Simulation summary

Calculations on Al<sub>5</sub>Ni<sub>4</sub>Pt (P4/mmm) with r2SCAN yield a nearest neighbours (Ni–Al) of 2.48 Å and a nearest neighbours (Pt–Al) of 2.65 Å.

With r2SCAN, we obtain for B<sub>3</sub>Cu<sub>3</sub>Pt<sub>4</sub> (I-43d) a nearest neighbours (Pt–B) of 2.15 Å and a nearest neighbours (Cu–B) of 2.38 Å.